DFT results

Calculations on the (10-10) surface of SrNiCu2Ga4 (R-3m) (5.9 Å film) with SevenNet-0 (machine-learned potential) yield a surface energy σ of 0.9 J/m².

With HISS+SOC, we obtain for the (100) surface of SrMg2PtGa (I4mm) (4.4 Å film) (remark: doubtful: it includes the strain energy of another functional's geometry) a surface energy σ of 0.8 J/m².

Calculations on the (110) surface of CaSn2S3 (I4/mmm) (8.6 Å film) with optB88-vdW yield a surface energy σ of 0.5 J/m².

With r2SCAN meta-GGA, we obtain for the (0001) face of MnPt$_{2}$Ni$_{9}$ (P$\bar{3}$m1, no. 164) (t$_{film}$ = 6.2 Å) (remark: doubtful: it includes the strain energy of another functional's geometry) a surface energy σ of 1.7 J/m².

Calculations on the (010) face of PdNiGeSi (Pmc2$_{1}$, no. 26) (t$_{film}$ = 11.8 Å) with DFT (PBEsol) yield a surface energy σ of 1.9 J/m².

Calculations on the (110) face of MgYHgTl (F$\bar{4}$3m, no. 216) (t$_{film}$ = 15.3 Å) with HSE06 hybrid DFT (remark: doubtful: it includes the strain energy of another functional's geometry) yield a surface energy σ of 0.8 J/m².

Measurements on Ti (phase not stated) find a mean surface energy of 1.69 J/m² (at the melting point). With spline MEAM (force field), we obtain for the (10$\bar{1}$1) face of ω-Ti (t$_{film}$ = 6.8 Å) a surface energy σ of 1.6 J/m².

Calculations on the (100) face of La$_{2}$Mn$_{2}$O$_{3}$Se$_{2}$ (I4/mmm, no. 139) (t$_{film}$ = 4.0 Å) with SevenNet-l3i5 (machine-learned potential) (remark: not the ground state) yield a surface energy σ of 0.6 J/m².

With r2SCAN meta-GGA, we obtain for the (001) face of BaIr$_{2}$ (P4$_{3}$32, no. 212) (t$_{film}$ = 5.0 Å) a surface energy σ of 1.4 J/m².

With DFT (PBEsol), we obtain for the (11$\bar{2}$0) face of BaLa$_{2}$Co (R$\bar{3}$m, no. 166) (t$_{film}$ = 8.1 Å) a surface energy σ of 0.8 J/m².

Calculations on the (110) face of ScNiAl$_{4}$ (P2$_{1}$/m, no. 11) (t$_{film}$ = 7.6 Å) with MACE-MPA-0 (machine-learned potential) yield a surface energy σ of 1.5 J/m².

With HSE06 hybrid DFT, we obtain for the (110) face of CoPt$_{3}$ (Pmmm, no. 47) (t$_{film}$ = 6.6 Å) (remark: doubtful: it includes the strain energy of another functional's geometry) a surface energy σ of 1.6 J/m².

Calculations on the (100) face of Y$_{4}$SiAs$_{2}$Se (I$\bar{4}$m2, no. 119) (t$_{film}$ = 11.5 Å) with MACE-MPA-0 (machine-learned potential) yield a surface energy σ of 0.7 J/m².

With DFT-LDA, we obtain for the (101) surface of Ti4CoSn (P4/mcc) (4.0 Å film) (remark: doubtful: it includes the strain energy of another functional's geometry) a surface energy σ of 1.8 J/m².

With MACE-MPA-0 (machine-learned potential), we obtain for the (110) face of Pd$_{7}$Al$_{3}$ (C2/m, no. 12) (t$_{film}$ = 7.7 Å) a surface energy σ of 1.6 J/m².

Calculations on the (11-20) surface of Mg2Pb3S3Se2 (R-3m) (8.0 Å film) with r2SCAN meta-GGA yield a surface energy σ of 0.3 J/m².

Calculations on the (10$\bar{1}$1) face of LiCo$_{6}$Ge$_{6}$ (P6/mmm, no. 191) (t$_{film}$ = 7.5 Å) with HSE06 hybrid DFT (remark: doubtful: it includes the strain energy of another functional's geometry) yield a surface energy σ of 1.9 J/m².

With HSEsol, we obtain for the (001) face of Nb$_{3}$WMo$_{8}$ (Immm, no. 71) (t$_{film}$ = 14.2 Å) (remark: doubtful: it includes the strain energy of another functional's geometry) a surface energy σ of 4.0 J/m².

With HSE06 hybrid DFT, we obtain for the (10$\bar{1}$0) face of MgCd$_{2}$Zn$_{3}$S$_{6}$ (P31m, no. 157) (t$_{film}$ = 17.6 Å) a surface energy σ of 0.3 J/m².

With DFT (PBEsol), we obtain for the (110) face of Y$_{4}$NbN$_{5}$ (I4, no. 79) (t$_{film}$ = 10.6 Å) a surface energy σ of 1.9 J/m².

With DFT (PBEsol), we obtain for the (100) face of TiPt$_{8}$ (I4/mmm, no. 139) (t$_{film}$ = 8.3 Å) a surface energy σ of 2.5 J/m².

With r2SCAN meta-GGA, we obtain for the (100) face of RuWO$_{5}$ (Pmma, no. 51) (t$_{film}$ = 9.6 Å) a surface energy σ of 1.0 J/m².

Calculations on the (100) surface of LaTiIr2Ga (I-4m2) (8.1 Å film) with PET-OMat-S (machine-learned potential) yield a surface energy σ of 1.3 J/m².

Calculations on the (110) face of Y$_{5}$InAl$_{4}$ (P4/mmm, no. 123) (t$_{film}$ = 7.6 Å) with HSE06 hybrid DFT (remark: doubtful: it includes the strain energy of another functional's geometry) yield a surface energy σ of 1.2 J/m².

Calculations on the (110) face of ZrTiPd$_{2}$ (P4/mmm, no. 123) (t$_{film}$ = 6.5 Å) with HSEsol (remark: doubtful: it includes the strain energy of another functional's geometry) yield a surface energy σ of 1.7 J/m².

With r2SCAN meta-GGA, we obtain for the (101) surface of Mn3B2 (P4/mbm) (6.4 Å film) (remark: doubtful: it includes the strain energy of another functional's geometry) a surface energy σ of 3.1 J/m².

With DFT (PBEsol), we obtain for the (010) surface of SnZnO2 (Pm) (8.5 Å film) a surface energy σ of 0.6 J/m².

Calculations on the (100) face of OsTe$_{2}$ (Pnnm, no. 58) (t$_{film}$ = 10.5 Å) with DFT (PBEsol) yield a surface energy σ of 1.8 J/m².

Calculations on the (110) face of MgIrCoAl (F$\bar{4}$3m, no. 216) (t$_{film}$ = 12.6 Å) with HSE06 hybrid DFT (remark: doubtful: it includes the strain energy of another functional's geometry) yield a surface energy σ of 0.9 J/m².

Calculations on the (010) face of Sc$_{6}$SiSe$_{3}$S$_{2}$ (C2/m, no. 12) (t$_{film}$ = 16.8 Å) with HSEsol (remark: doubtful: it includes the strain energy of another functional's geometry) yield a surface energy σ of 1.1 J/m².

With HSE06 hybrid DFT, we obtain for the (100) face of Ni$_{3}$Ge (I4/mmm, no. 139) (t$_{film}$ = 3.6 Å) (remark: doubtful: it includes the strain energy of another functional's geometry) a surface energy σ of 2.0 J/m².

With HSE06 hybrid DFT, we obtain for the (010) face of NbCo$_{6}$Al$_{5}$ (Cmmm, no. 65) (t$_{film}$ = 18.3 Å) (remark: doubtful: it includes the strain energy of another functional's geometry) a surface energy σ of 2.0 J/m².